formula, symmetry, theory, first-order pressure coefficient of the electronic gap [meV/GPa], calculated volumetric deformation potential of the energy gap [eV], calculated dE_g^dir/d ln V [eV], bulk modulus [GPa]
As₂Ba₂O₈Sr, R3̄m, r2SCAN meta-GGA, 68.4, -5.49, -4.99, 80.2
I₄SeTl₆, P4/mnc, r2SCAN+rVV10, -180, 2.92, 2.92, 16.2
Ba(PF6)2, P1, r2SCAN+rVV10, 79.7, -1.61, -1.91, 20.2
Cd₂CuGaS₄, Cm, r2SCAN meta-GGA, 59.4, -3.77, -3.77, 63.5